1. InGaZnO4 quenched into the amorphous state at 270 K ps⁻¹, hydroxyl's O at interstitial H (charge +1): LAK with a full core hole on r²SCAN geometries (remark: such values missed their lab check; a learned potential made the glass; some sites include a lasting rearrangement of the glass) onset of the O K-edge absorption (where the cross-section reaches 0.25 Mb, with 1 eV broadening, calibrated to ZnO's measured peak, mean over the 3 sites where it's bonded to 1 In, 1 Ga and 1 Zn) 533.81 eV, centroid of the O K-edge absorption (over 528 to 548 eV, with 1 eV broadening, calibrated to ZnO's measured peak, mean over 16 sites) 539.43 eV, centroid of the O K-edge absorption (over 528 to 548 eV, with 1 eV broadening, calibrated to ZnO's measured peak, lowest of 16 sites) 539.05 eV, centroid of the O K-edge absorption (over 528 to 548 eV, with 1 eV broadening, calibrated to ZnO's measured peak, highest of 16 sites) 540.02 eV, scatter (1σ) of the centroid of the O K-edge absorption (over 16 sites) 0.28 eV, centroid of the O K-edge absorption (over 528 to 548 eV, with 1 eV broadening, calibrated to ZnO's measured peak, mean over the 3 sites where it's bonded to 2 In and 1 Zn) 539.29 eV